Li3Al2GaO6 [C2/m]
functional: PBEsol
cell volume per atom: 8.3 A^3/atom

double perovskite Cs2AgInBr6 [Fm-3m]
functional: LDA
cell volume per atom: 31.3 A^3/atom

ordered MgSn0.5Si0.5O3 [R3]
functional: rigid-ion Morse (force field)
cell volume per atom: 10.3 A^3/atom

Ti2NbCN2 [Imm2]
functional: MACE-MPA-0 (machine-learned potential)
cell volume per atom: 10.1 A^3/atom